| Compound | System | Method | Remark | Initial-state O 1s binding energy relative to the average for oxygen in the defect-free film [eV] | Initial-state chemical shift of the O 1s XPS binding energy from the same atom's defect-free value [eV] |
|---|---|---|---|---|---|
| amorphous InGaZnO4 quenched at 3 K/ps | O atom (bonded to 1 In, 1 Ga and 1 Zn; 2.69 Å from the defect) at an O vacancy (charge 0; the missing O was bonded to 1 Ga and 2 Zn; nearest metals Ga at 1.4 Å, Zn at 1.8 Å, Zn at 1.9 Å, Ga at 2.9 Å and Ga at 3.0 Å) | r²SCAN | not checked against measurements; a learned potential made the glass; with the core hole its sign may differ | -0.27 | -0.05 |
| In2O3 in the amorphous phase | O atom (bonded to 4 In; 3.05 Å from the defect) at interstitial H (charge -1; as a hydroxyl; nearest metals In at 2.6 Å, In at 2.6 Å, In at 2.8 Å, In at 2.9 Å and In at 3.0 Å) | r²SCAN | not checked against measurements; a learned potential made the glass; it may ionize in a larger cell; metals trap two of the electrons, and in HSE06 such forms are almost never as stable as charge +1; includes a lasting rearrangement of the glass; without the cell's charged background, about 0.2 eV higher per unit of positive charge; with the core hole its sign may differ | 0.20 | 0.08 |
| amorphous In-Ga-Zn-O (In:Ga:Zn = 3:1:2) | O atom (bonded to 4 Zn; 2.66 Å from the defect) at interstitial H (charge -1; as H on metal; nearest metals Ga at 1.6 Å, Zn at 2.1 Å, In at 3.1 Å, Zn at 3.2 Å and In at 3.3 Å) | r²SCAN | not checked against measurements; a learned potential made the glass; usually not the lowest form at this charge; includes a lasting rearrangement of the glass; without the cell's charged background, about 0.2 eV higher per unit of positive charge; with the core hole its sign may differ | -0.10 | -0.07 |
| amorphous Ga-Zn oxide (Ga:Zn = 2:1) | O atom (bonded to 3 Zn; 3.12 Å from the defect) at an O vacancy (charge 0; the missing O was bonded to 2 Ga and 2 Zn; nearest metals Ga at 1.4 Å, Ga at 1.6 Å, Zn at 2.1 Å, Zn at 2.6 Å and Ga at 3.4 Å) | r²SCAN | not checked against measurements; a learned potential made the glass; with the core hole its sign may differ | -1.12 | 0.11 |